Simulation summary

rev-vdW-DF2 run on dissociation of adsorbed CHNH into HCN* and H* on Si-terminated C54 TiSi₂(111) finished: TS N···H distance (bond cleavage) = 1.61 angstrom, ν_imag of the transition state (magnitude, slab frozen) = 605 cm⁻¹, q_ads(TS), net Bader charge = -2.08 e, E_ZPE(TS) − E_ZPE(IS) = -0.20 eV
PBEsol on r2SCAN geometries run on hexagonal AlN in P6₃mc, #186, Al-site Y at an IDB* on the (101̄0) plane, q = 0 (remark: not checked against measurements) finished: E_seg at the site nearest the fault plane, negative for binding = -0.075 eV
transition-state theory on RPBE with r2SCAN+rVV10's prefactor run on Cu adatom on pseudomorphic 2 ML Ag/Mo(110) (remark: not checked against measurements; probably depends on the cell's size; the added element's arrangement is assumed; only a scale, as the barrier is under 3 kT) finished: per-path rate constant for hopping in the lowest-barrier direction at 400 °C = 1.9e+11 s⁻¹
HISS run on Si DB backed by three O atoms near the Si₀.₇₅Ge₀.₂₅(001)/SiO₂ interface, Si₀.₇₅Ge₀.₂₅ strained to Si, 3.6 Å into the amorphous SiO2 from interface 2, total charge 0, reaction: Si-H + H′2 → Si-H′ + HH′ (remark: one path at one site in one model; the same calculation in HSE06 missed its lab check) finished: E(initial) w.r.t. isolated passivated site (q = 0) + gas-phase H₂ = 0.33 eV, E(TS) w.r.t. isolated passivated site (q = 0) + gas-phase H₂ = 2.85 eV, final-state energy E_FS measured from the neutral passivated site and gas-phase H₂ at infinite separation = 0.00 eV